Calculated properties

PuNaCO₅ (P6₃/mmc) (+3.6% biaxial strain in the (11-20) plane) was studied in DFT-r2SCAN, where its V/N equals 13.5 Å³ per atom. PdMn (P4/mmm) (+3% biaxial strain in the (001) plane, other dimensions held) was studied in PBEsol+SOC (remark: not the ground state; doubtful: the k-mesh, or the interpolation on it, may be too coarse), where its density of states within about 0.2 eV of the Fermi energy equals 0.486 states/eV per atom. Within DFT-HSE06, Ga3NBi2 (P4/mmm) is found to have a V/N of 20.5 Å³ per atom. PbGe₃Si₁₄C₂ (Pm) (+2% biaxial strain in the (100) plane) was studied in DFT-HSE06, where its theoretical bandgap energy equals 0.20 eV. Within PET-OMAD-S (machine-learned potential), Ta5Hf2 (I4/mmm) is found to have a V/N of 18.8 Å³ per atom. RuO₄ (ruthenium tetroxide) (C2/c) (+2% biaxial strain in the (001) plane, other dimensions held) was studied in GW (G₀W₀@r2SCAN), where its theoretical lowest direct bandgap equals 5.069 eV. Within PET-OMat-S (machine-learned potential), Hf2LuCo9 (R-3m) is found to have a V/N of 13.2 Å³ per atom. CrCdKBr₆ (P312) was studied in CAM-B3LYP, where its maximum local spin moment equals 2.989 μ_B. Al₃Cu₃Ir₂ (P3m1) (+1.5% biaxial strain in the (0001) plane, other dimensions held) was studied in DFT-PBEsol (remark: doubtful), where its average in-plane stress (σ_xx + σ_yy)/2 (tensile > 0) equals 5.788 GPa. NaAlSi (P4/nmm) (+2% biaxial strain in the (001) plane) was studied in DFT-PBEsol, where its lowest optical-branch frequency at the BZ center (negative for an imaginary mode) equals 102.5 1/cm. Within DFT-r2SCAN, HfBaSb₂O₈ (P3̄m1) (remark: doubtful) is found to have a m_h* (harmonic average over directions) of 2.697 mₑ. Within OFR2, Hf5Ir (C2/m) is found to have a V/N of 20.0 Å³ per atom. Within DFT (LDA), Pt₄NbS₆Se₄ (P3m1) is found to have a density of states within about 0.4 eV of the Fermi energy of 0.227 states/eV per atom. Ce2STeH2 (P-3m1) was studied in DFT-PBEsol, where its V/N equals 17.9 Å³ per atom. Within DFT-r2SCAN, Al₂Zr₅C₃ (R3̄m) is found to have a V/N of 16.6 Å³ per atom. ordered PbCd₃Se₃.₅S₀.₅ (Cm) was studied in MS0 (remark: doubtful: it includes the strain energy of another functional's geometry), where its heat of formation equals -0.47 eV per atom.